According to DFT (PBEsol), CsTlCu$_2$Br$_4$ (space group I222, No. 23) has a hole effective mass m$_h$* harmonically averaged over directions of 2.413 m_0, a Hill-averaged shear modulus G$_H$ of 2.39 GPa, an isotropic Young's modulus in the Voigt–Reuss–Hill (VRH) scheme of 6.58 GPa, a maximum zone-centre vibrational frequency of the computational cell of 309.0 cm^-1, a Poisson's ratio (Hill) of 0.379 and a polycrystalline longitudinal sound velocity of 1.581 km/s.